Computed values

PBEsol predicts that niobium-site tantalum (Ta_Nb) in beta-Nb₂N (16.7% Ta substitution) has a lattice constant a of 5.261 Å, a lattice constant c of 4.945 Å, a mean distance from the doped site to its 3 nearest neighbours of 2.138 Å and a change in volume per atom of -0.069 %. PBEsol gives B11 TiAg [P4/nmm] a lattice constant a of 2.876 Å, a lattice constant c of 8.026 Å, a density of 7.791 g/cm³, a mean distance to the nearest neighbour of 2.822 Å and a shortest distance between two atoms of 2.767 Å. Measurements on it find a = 4.11 Å (tP4). PBEsol gives TiVGe₂Si₂ [F222, orthorhombic] a lattice constant a of 4.767 Å, a lattice constant b of 8.232 Å, a lattice constant c of 8.534 Å, a density of 5.955 g/cm³, a mean distance to the nearest neighbour of 2.533 Å and a mean distance from V to its 10 nearest neighbours of 2.667 Å. r2SCAN+D3(BJ) predicts that selenium-site iodine (I_Se) (site 2 of 3) in ordered PtSe₁.₅Te₀.₅ [P3m1, trigonal] (3.7% I substitution) has a lattice constant a of 3.832 Å, a lattice constant c of 10.30 Å, a mean distance from the doped site to its 3 nearest neighbours of 2.725 Å and a change in volume per atom of 1.050 %. PBEsol gives Y2Al3As2 [C2/m] a lattice constant a of 10.35 Å, a lattice constant b of 3.809 Å, a lattice constant c of 7.015 Å, a density of 4.910 g/cm³, a mean distance to the nearest neighbour of 2.731 Å and a β of the conventional cell of 92.46 °. PBEsol predicts that ScCu₂InO₄ [C2/m, monoclinic] (-0.75% biaxial strain in the (001) plane, indexed on the ordered cell) has a lattice constant a of 11.47 Å, a lattice constant b of 3.229 Å and a lattice constant c of 5.698 Å. PBE gives ordered Mg₀.₅Cd₀.₅SnO₃ [Cm, monoclinic] a lattice constant a of 11.82 Å, a lattice constant b of 3.271 Å and a lattice constant c of 7.412 Å. PBE predicts that NaBiH6 [R-3] has a lattice constant a of 5.061 Å and a lattice constant c of 14.90 Å. PBE gives MgSn2O3 [P21/m] a lattice constant a of 6.447 Å, a lattice constant b of 3.978 Å, a lattice constant c of 8.833 Å, a density of 4.551 g/cm³, a mean distance to the nearest neighbour of 2.098 Å and a β of the conventional cell of 93.96 °. PBE gives cadmium-site gold (Au_Cd) in defect chalcopyrite CdAl₂Te₄ (1 in every 5 substituted) a lattice constant a of 6.280 Å, a lattice constant c of 11.82 Å, a mean distance from the doped site to its 4 nearest neighbours of 2.770 Å and a change in volume per atom of -0.761 %. PBEsol gives Si substituting for N (site 2 of 7) in Y2Sc3Al2N7 [R3m] (14.3% Si) a lattice constant a of 3.175 Å, a lattice constant c of 58.98 Å, a mean distance from the doped site to its 6 nearest neighbours of 2.825 Å and a change in volume per atom of 8.998 %. PBE+D3(BJ) predicts that bromine-site chlorine (Cl_Br) in SbSBr [Pnma, orthorhombic] (1 in every 8 substituted) has a lattice constant a of 8.154 Å, a lattice constant b of 3.920 Å, a lattice constant c of 9.724 Å, a mean distance from the doped site to its 2 nearest neighbours of 2.802 Å and a change in volume per atom of -0.589 %. PBE predicts that antimony-site silicon (Si_Sb) (next to 3 Ga and 1 In) in ordered Ga₀.₅In₀.₅Sb [P3m1, trigonal] (25% Si substitution) has a lattice constant a of 4.361 Å, a lattice constant c of 7.442 Å, a mean distance from the doped site to its 4 nearest neighbours of 2.576 Å and a change in volume per atom of -7.122 %. PBEsol predicts that ordered InP₀.₆Sb₀.₄ [I4̄m2, tetragonal] has a lattice constant a of 4.339 Å, a lattice constant c of 30.63 Å, a density of 5.244 g/cm³, a mean distance to the nearest neighbour of 2.621 Å and a shortest distance between two atoms of 2.581 Å. PBEsol gives NbB₂ [Cmmm, orthorhombic] a lattice constant a of 3.095 Å, a lattice constant b of 5.357 Å, a lattice constant c of 3.284 Å, a density of 6.985 g/cm³, a mean distance to the nearest neighbour of 1.999 Å and a mean distance from Nb to its 12 nearest neighbours of 2.426 Å. Measurements on NbB2 (ε, hexagonal, P6/mmm) find a density of 7 g/cm³ (theoretical density). PBE predicts that Fe₆Co₅Ni [Pmmm, orthorhombic] has a lattice constant a of 2.855 Å, a lattice constant b of 5.692 Å and a lattice constant c of 8.508 Å. PBEsol predicts that indium-site cadmium (Cd_In) in InAl₂P₂As [Imm2, orthorhombic] (1 in every 5 substituted) has a lattice constant a of 3.923 Å, a lattice constant b of 12.07 Å, a lattice constant c of 5.740 Å, a mean distance from the doped site to its 4 nearest neighbours of 2.573 Å and a change in volume per atom of -0.349 %. PBEsol gives tellurium-site selenium (Se_Te) (4-fold site) in a sheet of LaTe₃ (1 in every 24 substituted) (remark: doubtful: the cells may differ in a second way, such as a distortion that only some of them made, so their differences needn't come from the stated change) a lattice constant a of 4.209 Å, a lattice constant b of 6.248 Å and a change in area per atom of 4.155 %. PBE predicts that gallium-site beryllium (Be_Ga) (site 2 of 3) in ordered In₀.₂₅Ga₀.₇₅As [R3m, rhombohedral] (1 in every 12 substituted) has a lattice constant a of 4.104 Å, a lattice constant c of 40.58 Å, a mean distance from the doped site to its 4 nearest neighbours of 2.335 Å and a change in volume per atom of -2.217 %. PBEsol gives Sb substituting for Pb (site 2 of 2) in Pb2ZrTiO6 [P4mm] (1 in 6) a lattice constant a of 4.004 Å, a lattice constant c of 8.405 Å, a mean distance from the doped site to its 4 nearest neighbours of 2.176 Å and a change in volume per atom of 0.456 %. PBE predicts that nitrogen-site sulfur (S_N) (site 5 of 6) in Ga₂AlN₃ [Cm, monoclinic] (5.56% S substitution) has a lattice constant a of 11.93 Å, a lattice constant b of 3.229 Å, a lattice constant c of 7.680 Å, a mean distance from the doped site to its 4 nearest neighbours of 2.288 Å and a change in volume per atom of 4.543 %. r2SCAN gives ordered Mg₀.₅Cd₀.₅Te [P3m1, trigonal] a lattice constant a of 4.604 Å and a lattice constant c of 7.518 Å. PBEsol gives Pt₃PdGe₂Si₂ [Pm, monoclinic] a lattice constant a of 5.645 Å, a lattice constant b of 3.618 Å, a lattice constant c of 6.075 Å and a β of the conventional cell of 90.10 °. PBEsol gives Ti2Ta3Nb2C7 [R3m] a lattice constant a of 3.119 Å and a lattice constant c of 53.33 Å.